r2SCAN ΔSCF run on hexagonal gallium nitride, pair made of a Ge-on-Ga substitution and a Sc-on-Ga substitution, charge +1, atom: Sc with 4 N at 2.05 to 2.10 Å, part of the defect (remark: such values missed their lab check, which had only other elements) finished: core-level Sc 2p binding-energy shift (relative to Sc on Ga's site at charge 0) = 0.51 eV, initial-state part of the Sc 2p shift (relative to Sc on Ga's site at charge 0) = 0.52 eV, final-state (screening) part of the Sc 2p shift (relative to Sc on Ga's site at charge 0) = -0.01 eV
ωB97X-D3(BJ) run on transition state of the gas-phase protolysis Al(CH3CH(CH3)O)(CH3)2 + CH3CH2OH → Al(CH3CH(CH3)O)(CH3CH2O)(CH3) + CH4, along the singlet reaction coordinate finished: H-C distance (forming bond) = 1.47 Å, H-C Mayer bond order (forming bond) = 0.39
rev-vdW-DF2 run on reaction SiCl* → Cl* + Si* on Si-terminated tetragonal WSi2(112) precovered with 12.1 O per nm², slab area 1.24 × 10⁻¹⁴ cm² per cell (remark: this method missed its lab check on clean surfaces' barriers; the surface itself rearranges; the layer rearranges into a higher form than its reference, and a lower one may exist; the barrier may be far too high, as the path may not begin at the reactant's lowest pose; the saddle has no imaginary mode on a rigid slab; may include a further rebuilding of the surface; the products may have a lower form, or attract) finished: reverse activation barrier from the separately adsorbed products = 0.82 eV
DFT (r2SCAN) run on substitutional carbon on the silicon site in the vicinity of the polar-face 4H-SiC/SiO₂ interface, 0.9 Å into the amorphous SiO2 from interface 2, the C face, (000-1), of 4H-SiC against SiO2, at a site bonded to 1 C + 3 O (remark: one site in one model; the same calculation in HSE06 missed its lab check) finished: effective correlation energy U (charge -1) = -1.06 eV
PBEsol with a finer k-mesh on r2SCAN+rVV10 geometries run on shorted metal-ferroelectric-metal structure of Pca2_1 Hf₀.₅Zr₀.₅O₂(111) with Ru(0001) as top and bottom electrodes, 6 cation planes thick, ordered alloy, hcp Ru strained to fit the film, single domain, polarization counted from cubic fluorite, with Ga in place of all the outermost cations and 1/2 O removed for each outermost cation at its top interface, polarized away from the top interface (remark: the same calculation in HSE06 missed its lab check) finished: electron barrier (interface that the polarization points away from) = 1.91 eV, electron barrier (interface that the polarization points toward) = 1.74 eV, hole barrier (interface that the polarization points away from) = 2.03 eV, hole barrier (interface that the polarization points toward) = 2.21 eV
TASK run on interstitial O near the interfaces of the Si(001)/SiO₂/Hf₀.₅Zr₀.₅O₂ stack, depth 0.6 Å in Si at interface 1 (top (001) Si face against SiO₂), bonded to 2 Si in charge state 0 and to 2 Si in charge state -2 (remark: one site in one model; its rebonding leaves an atom further out short of a bond; the defect moves or rebonds away from this site; not converged with the cell's size; its depth differs with its charge; the same calculation in HSE06 missed its lab check) finished: effective correlation energy U (charge -1) = 0.29 eV
r2SCAN ΔSCF on r2SCAN+rVV10 geometries run on TiN(111), with a full layer of NH in the places of the next N, surface Ti atom (bonded to 5 N, and to N of the adsorbate; 1.1 Å below the adsorbate-free surface's top heavy atom; one of 2 alike) beside adsorbed atomic N, coverage 1.08 per nm² (remark: its lab check passed, but had no case like this; an idealized termination; its calibration, in a metal, may not carry over; a bond of the surface opens) finished: core-level Ti 2p3/2 binding energy (from the Fermi level, calibrated to one measured line) = 454.77 eV
RPBE//rev-vdW-DF2 run on Ru(C6H6)(chd) adsorbed on Al-terminated RuAl(100) precovered with 1.9 CH3CH(CH2)CH3 per nm², 1.61 nm² cell, chd: 1,3-cyclohexadiene (remark: the same calculation in rev-vdW-DF2 missed its lab check on clean surfaces) finished: adsorption energy (negative if bound) = 0.66 eV
HSE06 on r2SCAN+rVV10 geometries run on terbium-doped Hf₀.₅Zr₀.₅O₂ in the polar Pca2_1 phase, Tb on 6.25% of cation sites with compensating V_O on 1.56% of O sites, zero stress, one Hf₁₅Zr₁₅Tb₂O₆₃ SQS supercell, best unconstrained minimum-energy path found for switching 32 f.u. (remark: 4f levels left out) finished: computed band gap (at the transition state) = 5.29 eV
DFT-PBEsol run on (101)-oriented alpha-cristobalite SiO₂ with 4.9 Q3 Si-OH surface sites per nm², band of the O-H stretch of weakly hydrogen-bonded OH bonded to Si (the higher in wavenumber of 2 such; 3 modes per cell) at the reacting site before the step O-H* + MoCl5 → O-MoCl4* + HCl, computational cell 1.6 nm² in area (remark: not checked against measurements) finished: infrared intensity (per cell, field normal to the surface) = 4.5 km/mol
HISS run on zinc-blende gallium arsenide (F4̄3m, no. 216), pair made of a Si-on-As substitution and a vacancy on the Ga sublattice, overall spin moment 0 μB when the defect charge is -2, 1 μB when it is -3 (remark: the pair isn't bound at some charges; such values missed their lab check) finished: vertical emission energy if radiative (electron capture at charge -2) = 0.18 eV, vertical photoionization energy (electron release from charge -3) = 0.56 eV, vertical emission energy if radiative (hole capture at charge -3) = 1.15 eV, vertical photoionization energy (hole release from charge -2) = 1.54 eV
RPBE//r2SCAN+rVV10 run on H-covered InN(0001), reaction CH3(g) + H* → CH4(g) (abstraction by a radical) at a surface In atom, H on three top atoms in four, 1.30 nm² cell (remark: r2SCAN+rVV10 missed its lab check on barriers; its electronic state is in doubt; no saddle was found) finished: overall barrier (largest rise from any state to a later one, desorption included) = 0.00 eV
DFT (r2SCAN) run on amorphous oxide with a metal composition of In:Ga:Zn = 2:1:3, O atom (bonded to 1 In and 2 Zn; to 1 In and 3 Zn without the defect; 3.09 Å from the defect) at an O vacancy holding two H (charge 0; as two H on metals; the missing O was bonded to 2 In and 2 Zn; nearest metals In at 2.2 Å, In at 2.2 Å, Zn at 2.4 Å, Zn at 3.1 Å and Zn at 3.1 Å) (remark: not checked against measurements; a learned potential made the glass; with the core hole its sign may differ) finished: initial-state O 1s binding-energy shift (relative to its element's mean in the defect-free film) = -0.47 eV, initial-state O 1s binding-energy shift (relative to the same atom without the defect) = -0.32 eV
DFT-PBEsol run on monoclinic (P21/c) HfO2 with Ba on 6.25% of the cation sites and compensating vacancies on 3.12% of the O sites, clamped to the polar phase's (111) plane at -2% biaxial strain, in its own lowest orientation, one quasi-random Hf30Ba2O62 cell (remark: not checked against measurements; the monoclinic phase is strongly distorted) finished: shortest edge of the pseudocubic cell = 5.060 Å, middle edge of the pseudocubic cell = 5.171 Å, longest edge of the pseudocubic cell = 5.331 Å
hybrid DFT (HSE06) run on hexagonal lanthanum oxide (P3̄m1, no. 164), pair made of a Si-on-La substitution and a Zr-on-La substitution, charge +1, spin 1/2, about Cs symmetry, nucleus: O with 5 La at 2.45 to 2.89 Å, 3.31 Å from the atom with the most spin, mean of 2 alike (remark: this charge is never the stable one) finished: net p spin on the atom (in its PAW sphere) = 0.006 electrons
r2SCAN on r2SCAN+rVV10 geometries run on H–Ge(100)(2×1) with one Ge–H bond per dimer atom, surface Ge atom (bonded to H and 2 Ge, and to F of the adsorbate; level with the adsorbate-free surface's top heavy atom; one of 2 alike) beside reacted ClF3 (split into ClF (on H) and 2 × F (on Ge)), surface coverage 0.78 nm⁻² (remark: other products may be lower) finished: Bader charge of Ge (ground state) = 0.90 e, Bader charge of Ge (with the core hole, counting its charge) = 0.77 e, range of the initial-state Ge 3d5/2 shifts over the like atoms (highest less lowest) = 0.16 eV
r2SCAN ΔSCF on r2SCAN+rVV10 geometries run on bare, unpassivated (101̄0) AlN, surface N atom (bonded to 3 Al, and to C of the adsorbate; 0.1 Å above the adsorbate-free surface's top heavy atom) beside reacted Sn(NMe2)4 (split into C4H12N2Sn (on Al and N), C2H6N (on Al and N) and C2H6N (on Al)), surface coverage 0.59 nm⁻² (remark: its lab check passed, but had no case like this; other products may be lower) finished: core-level N 1s binding energy (from the vacuum level of the adsorbate-free surface, calibrated to one measured line) = 403.01 eV, core-level N 1s binding-energy shift (relative to the substrate's own line) = 1.90 eV, initial-state part of the N 1s shift (relative to the substrate's own line) = 1.68 eV, final-state (screening) part of the N 1s shift (relative to the substrate's own line) = 0.22 eV
r2SCAN+rVV10 run on (100)-oriented Si₀.₅Ge₀.₅ in the 2×1 dimer reconstruction with one chemisorbed H at every dimer atom, Ga atom (in C2H6Ga; bonded to 2 C, and to Si of the surface) of the adsorbed product of the step Si-H* + GaMe3 → Si-GaMe2* + CH4, surface coverage 0.82 nm⁻² (remark: one random arrangement of the alloy; the product may have lower forms) finished: bond length Ga-C = 1.96 Å, bond length Ga-Si (to the surface) = 2.40 Å, height above the adsorbate-free surface's top heavy atom = 2.2 Å
RPBE//rev-vdW-DF2 run on conversion of adsorbed Hf(NH₃)Br₃ to adsorbed Hf(HBr)(NH₂)Br₂ on the Hf/N-terminated HfN(100) surface finished: activation barrier from the adsorbed reactant = 1.63 eV
HSE06-D3(BJ)//r2SCAN+rVV10 with a ωB97M-V cluster correction run on β-Si3N4(0001) with 6.0 NH2 and 6.0 NH per nm², reaction N-SiBr3* + NH3 → N-SiBr2(NH2)* + HBr (co-reactant's ligand exchange; following N-H* + SiBr4 → N-SiBr3* + HBr; the grafted Si is bonded to one NH of the surface), 1.50 nm² cell (remark: not checked against measurements) finished: adsorption energy before reaction (negative if bound) = -0.37 eV, reaction energy (from the separated reactants to the separated products) = 0.27 eV, reaction energy (from the separated reactants to the adsorbed products, before desorption) = -0.07 eV, desorption energy of the gaseous product = 0.34 eV
DFT-PBEsol run on Mo (molybdenum) (Im3̄m, no. 229), kink in the [1̄11]-directed step bounding the (211) terrace, vicinal model: unreconstructed (15 5 8), interkink distance = 8.1 Å, terrace width = 10.6 Å, Mo site average for coordination 8 within 3.25 Å finished: outward displacement from the bulk site (normal to the vicinal surface) = -0.18 Å, mean change in its bond lengths from the bulk = -2.9 %, centre of its occupied d states (relative to the Fermi level) = -2.19 eV
hybrid DFT (HSE06) run on HfSiO₄ (hafnium silicate) (I4₁/amd, no. 141), Fe-on-Hf substitution, lowest-energy structure taken separately for each charge (remark: not checked against measurements) finished: relaxation volume (charge -1, Fermi level at the valence band top) = -2.6 Å³, relaxation volume (charge -1, Fermi level at the conduction band bottom) = -6.6 Å³
r2SCAN+rVV10//rev-vdW-DF2 run on reaction Co(acac)2* → Co(acac)* + acac* on Si-terminated CoSi2(111) precovered with 6.1 Co per nm², 1.49 nm² cell, acac: acetylacetonate (remark: the same calculation in rev-vdW-DF2 missed its lab check on clean surfaces' barriers; the barrier may be too high, as the path starts above the reactants' lowest state; may include the slab's own magnetism; may be bound too weakly, as this method favours another spin) finished: energy of the transition state relative to the gas-phase reactant = -2.82 eV, energy of the transition state less that on the clean surface, both relative to the gas = -1.19 eV
r2SCAN ΔSCF on r2SCAN+rVV10 geometries run on monoclinic ZrO₂(1̄11) hydroxylated to 4.5 bridged OH groups/nm², surface Zr atom (bonded to 6 O, and to C of the adsorbate; 1.6 Å below the adsorbate-free surface's top heavy atom) beside intact adsorbed CO, surface coverage 0.75 nm⁻² (remark: its lab check passed, but had no case like this; its calibration, in a metal, may not carry over; less sure for a transition metal in a compound) finished: core-level Zr 3d5/2 binding energy (from the vacuum level of the adsorbate-free surface, calibrated to one measured line) = 185.88 eV
DD-PBE0 on HSE06 geometries run on hexagonal boron nitride, pair made of a N-on-B antisite defect and a vacancy on the B sublattice, at the measured lattice, charge 0, spin 1/2, about Cs symmetry, nucleus: B with 3 N at 1.39 to 1.47 Å, 1.39 Å from the atom with the most spin finished: isotropic ¹¹B hyperfine coupling a = -9.74 MHz, axial ¹¹B hyperfine coupling b (A∥ = a + 2b) = 3.75 MHz, quadrupole coupling eQVzz/h of ¹¹B = 3.66 MHz, net spin on the atom (in its Voronoi cell) = -0.004 electrons
LAK + Landauer transport run on Cl at the Σ3 (112)[1-10] symmetric tilt grain boundary (coherent twin) in bcc W, substituting for W, 1.36 solute atoms per nm² (remark: the same calculation in r2SCAN missed its lab check on pure metals' clean boundaries; may not be converged) finished: specific resistance added to the clean boundary's = 0.38 fΩ m², specific resistance = 1.48 fΩ m², mean electron reflection probability = 52.0 %, Landauer conductance per area = 0.3511 ×10¹⁵ S/m²
HSE06 on r2SCAN geometries run on amorphous gallium zinc oxide with an atomic Ga:Zn ratio of 2:1, Zn atom (bonded to 4 O at 1.93 to 2.31 Å), quenched, defect-free, sample ID 3 (remark: such values missed their lab check; a learned potential made the glass) finished: quadrupole coupling C_Q of ⁶⁷Zn = 34.4 MHz
PBEsol ΔSCF on r2SCAN+rVV10 geometries run on SnO₂(110) (rutile), hydroxylated, with 4.7 terminal OH/nm² and 4.7 bridging OH/nm², O atom (in CH3O3S; bonded to S, and to Sn of the surface) of the adsorbed product of the step OH* + MeSO3H → O3SMe* + H2O, surface coverage 0.78 nm⁻² (remark: not checked against measurements; the product may have lower forms) finished: core-level O 1s binding-energy shift (relative to O bonded to S in gaseous MeSO3H) = -1.26 eV
PBE0-D3(BJ)/SMD//B3LYP-D4 run on the aqueous cleavage of the Al-P bond of AlCl2(H2O)-PH2 (a cluster model of AlP) by H3PO4, 3 further explicit waters, etchant at 1 mol/L, an alternative to the lowest path found, a path on which the metal first binds the new group (remark: this method missed its lab check; rough, as a constrained structure stands in for a saddle; the metal has fewer neighbors than in many solids, so may react far more easily than its film; the metal may hold too few waters; ωB97M-V's barriers on metals are below measured ones) finished: Gibbs energy barrier at 25 °C (largest rise from the reactants or any minimum reached first) = 44.7 kJ/mol
DFT (r2SCAN) run on HfO₂ (hafnium oxide) (Pca2₁, no. 29), polar o-phase (b < c < a setting), uniaxial tensile stress along [001], lateral stresses relaxed finished: transverse strain (perpendicular to the load and to [100], at 9.4% tensile strain) = -3.2 %, transverse strain (perpendicular to the load and to [100], at 9.7% tensile strain) = -3.4 %, transverse strain (perpendicular to the load and to [100], at 10% tensile strain) = -3.7 %
transition-state theory on r2SCAN+rVV10 with PBEsol's prefactor run on isolated Mo atom adsorbed at the B-type ledge of Pd(111) (triangular microfacet geometry) (remark: this method missed its lab check on barriers; the adatom is metastable, as it's lower once it enters or rearranges the surface; functionals disagree on its spin; the slab's magnetism may be an artefact) finished: rate per path of descending the step by a hop (25 °C) = 1.9 s⁻¹, rate per path of descending the step by a hop (100 °C) = 600 s⁻¹, rate per path of descending the step by a hop (250 °C) = 440000 s⁻¹, rate per path of descending the step by a hop (400 °C) = 1.7e+07 s⁻¹
LAK on r2SCAN geometries run on amorphous oxide with a metal composition of In:Ga:Zn = 10:1:1, O atom (bonded to 3 In and 1 Ga; 3.79 Å from the defect) at two interstitial H from a split H2 (charge 0; as one H on metal and a hydroxyl; the metals nearest to either H are In at 1.9 Å, In at 2.0 Å, In at 2.5 Å, In at 2.6 Å and In at 2.7 Å) (remark: such values missed their lab check; a learned potential made the glass) finished: quadrupole coupling C_Q of ¹⁷O = 2.72 MHz